Simulation summary

La$_{2}$Bi$_{4}$Al$_{3}$Ir$_{3}$O$_{18}$ (P$\bar{3}$, #147) by DFT-r2SCAN => formation energy -2.02 eV/atom
Na$_{4}$Al$_{3}$HSi$_{3}$O$_{14}$ (Cc, #9) by DFT-r2SCAN => formation energy -2.65 eV/atom
NiPd$_{5}$ (Cmmm, #65) by DFT-r2SCAN => formation energy 0.00 eV/atom
TlIn$_{5}$GaO$_{9}$F$_{3}$ (P1, #1) by r2SCAN+rVV10 => formation energy -1.99 eV/atom
La3CTe (Pm-3m) by r2SCAN+rVV10 => formation energy -0.71 eV/atom
Pb2YTaO6 (C2/c) by DFT-r2SCAN => formation energy -2.60 eV/atom
ZrSnN$_{2}$ (P2/m, #10) by DFT-HSE06 => formation energy -0.66 eV/atom
BaRh4Al4 (P4/nmm) by r2SCAN+rVV10 => formation energy -0.96 eV/atom